First-principles data

When the reaction C-H* + RuO4 → C-(RuO4·H)* on methylated amorphous SiO2 (a model of SiOCH), with 2.8 Si-CH3 and 1.4 OH per nm² (1.45 nm² cell, gas at 10 Pa) is calculated with transition-state theory on optB88-vdW//r2SCAN+rVV10 (remark: r2SCAN+rVV10 missed its lab check on sticking probabilities; a lower, reacted state exists; one patch of a glass that a learned potential made; the slab may have a lower form), the log10(r_net / s⁻¹) per site at 150 °C, competing reactions neglected is -7.7, the log10(r_net / s⁻¹) per site at 250 °C, competing reactions neglected is -6.3, the log10(r_net / s⁻¹) per site at 350 °C, competing reactions neglected is -5.2 and the log10(r_net / s⁻¹) per site at 450 °C, competing reactions neglected is -5.2.

When the arsenic–hydrogen complex (As_Si–H_i) in 4H-SiC (4H polytype, charge 0, Cs symmetry, local vibrational mode: the 2nd highest of 3) is calculated with r²SCAN, the mode frequency (harmonic) is 1462 1/cm and the ω_harm (defect H → D) is 1076 1/cm.

When AsH3/β-Si3N4(0001) with 6.0 F nm⁻² and 6.0 NH nm⁻² (not dissociated, surface concentration 0.67E14 cm-2) is calculated with HSE06-D3//r2SCAN+rVV10 (remark: not checked against measurements), the adsorption energy (negative if bound) is -0.37 eV.

We ran optB88-vdW//r2SCAN+rVV10 on the reaction MoO2Br2 → MoO2Br* + Br* on bare Pt(111) surface (A = 1.07 nm² per cell) (remark: not checked against measurements; its electronic state is in doubt) and found that its reaction energy from the separated reactants to the adsorbed products is -1.84 eV.